Cl diffusion along the Σ13 (431)[-111] symmetric tilt grain boundary in fcc Cu was studied in DFT (PBEsol) (remark: the same calculation in r2SCAN missed its lab check), where its migration barrier of the pair of substitutional Cl and a vacancy on Cu sites (along [-111]) equals 1.27 eV, its migration barrier of the pair of substitutional Cl and a vacancy on Cu sites (along [2-57]) equals 1.27 eV and its migration barrier of the Cl interstitial or interstitialcy (along [2-57]) equals 1.66 eV.